DFT results

monoclinic CrCl3 by r2SCAN+U+rVV10 shifted to the HSE06 gap → n_∞ 1.99, optical dielectric constant 3.95, refractive index at 589 nm 2.05, birefringence in the long-wavelength limit 0.078, birefringence at 589 nm 0.092, Abbe no. 21 [observed: refractive index = 2 (at 589 nm, only one index listed)]